Computed values

Within MACE-MPA-0 (machine-learned potential), Mg2SiGeO6 in Amm2 (2 + 2 superlattice) is found to have a V/N of 8.9 Å3/atom.
Within SevenNet-0 (machine-learned potential), tetragonal ScInN2 in P-4m2, tetragonal (1 + 1 superlattice) is found to have a V/N of 15.3 Å3/atom.